Computed values

Crystal, Case, Functional, Remark, Binding-energy shift of the Si 2p photoemission line from its mean position in the defect-free Si interior [eV], "Initial-state (IS) core-level shift ΔEIS of Si 2p, with the mean binding energy inside the defect-free silicon taken as zero [eV]", Final-state relaxation part of the Si 2p chemical shift vs. the average line inside defect-free silicon [eV]
HfO2/Si(001) stack, "Si atom (bonded to 1 O at 1.62 Å, 1 N at 1.84 Å and 2 Si at 2.41 to 2.44 Å; bonded to the added N; 0.8 Å into the Si from the interface) at a Si dangling bond (backed by three Si) with N in place of the Si (charge 0; 1.2 Å into the Si from the interface) in a stack", PBEsol ΔSCF on HSE06 geometries, atoms' shifts narrowly missed their lab check; one small model of the interface; the frozen core made Si's shifts 12% too large in test molecules, 1.09, 0.70, 0.39